DFT results

| Formula | Space group | Theory | Result |
|---|---|---|---|
| IrRh3Ba2Ge4 | No. 115 | r2SCAN meta-GGA | principal EFG component V_zz at the Ba site -12.7 ×10²¹ V/m²; EFG asymmetry (Ba) 0.06; Ba quadrupolar coupling magnitude 72.7 MHz; highest NQR transition frequency for Ba 36.4 MHz |
| Au2NaFr2 | No. 15 | r2SCAN meta-GGA | cell volume per atom 40 Å³ per atom |
| Nb2BaNa2O7 | No. 44 | r2SCAN meta-GGA | electron effective mass 1.20 m_0 |
| RhMnTi4 | No. 123 | r2SCAN meta-GGA | cell volume per atom 15 Å³ per atom |
| Ni3Cr2B6 | No. 38 | r2SCAN meta-GGA | net magnetization 0.023 T; spin polarisation at the Fermi level -10 % |
| La4SnSb2 | I-42d | r²SCAN+rVV10 | net spin moment 0.0 Bohr magnetons per atom |
| IrRhLa2P2O2 | No. 115 | r2SCAN meta-GGA | abs. cross section per particle volume (small sphere in water, 400–700 nm) 11 μm²/μm³; abs. cross section per particle volume (small sphere in water, 700–1350 nm) 9.2 μm²/μm³ |
| ZnY3C3 | No. 51 | r²SCAN+rVV10 | R at λ = 450 nm 32 %; R at λ = 550 nm 33 %; R at λ = 633 nm 39 %; R at λ = 650 nm 40 % |
| Al2MnCl8 | No. 15 | r²SCAN+U+rVV10 | net spin moment 0.0 Bohr magnetons per atom |
| UPa3Rb3S8 | No. 166 | r²SCAN+rVV10 | cell volume per atom 29 Å³ per atom |
| PdK2As2Se6 | No. 147 | r²SCAN+rVV10 | heat of formation -0.6 eV/atom |
| Sr2Ir2Si2B | C2/m | r2SCAN meta-GGA | elastic tensor component C11 171 GPa; elastic tensor component C12 46.5 GPa; elastic tensor component C13 15.5 GPa; elastic tensor component C22 183 GPa; elastic tensor component C23 49.5 GPa; elastic tensor component C33 99.6 GPa |
| BiSr4SbO | No. 107 | r²SCAN shifted to the HSE06 gap with spin–orbit coupling | calculated blueshift of the absorption onset from the bandgap 0.18 eV; photon energy at which the direct absorption coefficient reaches 10 μm⁻¹ 2.13 eV; α_dir(589 nm) 9.6 per μm; ideal solar cell efficiency for a 0.5 μm thick absorber with direct absorption only 26.8 % |
| Nb4CoGe | P4/mcc | r2SCAN meta-GGA | electronic DOS at the Fermi energy 0.81 per eV per atom |
| U2CeTl2Se6 | No. 12 | r²SCAN+rVV10 | heat of formation -1.4 eV/atom |
| SnAuNb2 | No. 139 | r2SCAN meta-GGA | mean imaginary dielectric constant ε₂ due to interband transitions at wavelengths of 800 to 2500 nm 33 |
| LiZn2ReN4 | Pmn21 | r2SCAN meta-GGA | hole effective mass along the b axis 0.91 m_0; c-axis hole mass m_h,c 2.2 m_0; m_h* along a 2.3 m_0 |
| InCs3Sb2 | No. 72 | r²SCAN+rVV10 | ΔE(VB1–VB2) 0.02 eV |
| FeFr2F6 | No. 139 | r²SCAN+U shifted to the HSE06 gap | refractive index n (λ → ∞) 1.59; high-frequency dielectric constant 2.52; refractive index at 589 nm 1.64; Δn (long-wavelength limit) 0.049; birefringence at a wavelength of 589 nm 0.056; photon energy at which the direct absorption coefficient reaches 1 μm⁻¹ 2.26 eV |
| ScCuZn | Amm2 | r2SCAN meta-GGA | shear modulus of elasticity 55.1 GPa; Young modulus 140 GPa; Poisson's ratio σ 0.28; crystal density 6.19 g/cm^3; hydrostatic bulk modulus 104 GPa; elastic anisotropy index Aᵁ 0.06 |
| IrCo2Fe | No. 225 | r2SCAN meta-GGA | iron site moment 3.12 μ_B; cobalt site moment 2.14 μ_B; iridium site moment 0.93 μ_B |
| CdLiK2F6 | No. 225 | r2SCAN meta-GGA | Re ε_r at 633 nm wavelength 1.4; optical dielectric constant (imaginary part, 633 nm) 0.53 |
| IrV9 | No. 12 | r2SCAN meta-GGA | V 3d electron count per atom (filled states) 4.0; occupied V 3d band center relative to the Fermi level -1.45 eV; Ir 5d electron count per atom (filled states) 7.9; occupied Ir 5d band center relative to the Fermi level -3.96 eV |
| LiMn2O10P2 | No. 1 | r²SCAN+U | energy above the hull (EAH) 67 meV per atom; crystal density 3.55 g/cm^3 |
| SnPu2Tl3Te6 | No. 12 | r²SCAN+rVV10 | nearest-neighbour bond length d(Pu–Te) 3.09 Å; nearest-neighbour bond length d(Sn–Te) 3.17 Å; nearest-neighbour bond length d(Tl–Te) 3.39 Å |
| ErSi | No. 62 | r2SCAN meta-GGA | erbium 5d density of states at the Fermi energy per eV per erbium atom 0.63; silicon 3p density of states at the Fermi energy per eV per silicon atom 0.14 |
| ReMoTi | No. 63 | r2SCAN meta-GGA | principal EFG component V_zz at the Ti site -1.38 ×10²¹ V/m²; EFG asymmetry (Ti) 0.55; Ti quadrupolar coupling magnitude 8.21 MHz; highest NQR transition frequency for Ti 1.70 MHz; principal EFG component V_zz at the Mo site -0.83 ×10²¹ V/m²; EFG asymmetry (Mo) 0.37 |
| C26H6F10N2 | P-1 | r²SCAN+rVV10 shifted to the HSE06 gap | 589 nm refractive index along an indicatrix axis inclined at 38° to b 1.46; refractive index for 589 nm light polarised at an angle of 32° to the a-axis 1.97; refractive index (589 nm, 16° from c) 2.52 |
| VTiCrS4 | No. 8 | r2SCAN meta-GGA | elastic tensor component C44 65.5 GPa; elastic tensor component C55 55.9 GPa; elastic tensor component C66 57.2 GPa; elastic tensor component C15 -11.2 GPa; elastic tensor component C25 11.5 GPa; elastic tensor component C35 13.5 GPa |
| Ti2V(PO4)3 | R-3c | r²SCAN+U | average atomic basin volume of titanium from Bader analysis 7.3 Å^3; average atomic basin volume of vanadium from Bader analysis 12.0 Å^3; average atomic basin volume of phosphorus from Bader analysis 2.8 Å^3; average atomic basin volume of oxygen from Bader analysis 15.3 Å^3 |
| GaZr5Sb2 | No. 140 | r2SCAN meta-GGA | average atomic basin volume of zirconium from Bader analysis 17.7 Å^3; average atomic basin volume of gallium from Bader analysis 22.0 Å^3; average atomic basin volume of antimony from Bader analysis 30.3 Å^3 |
| NpAgBa2Se5 | No. 36 | r²SCAN+rVV10 | principal EFG component V_zz at the Ag site 6.40 ×10²¹ V/m²; EFG asymmetry (Ag) 0.99 |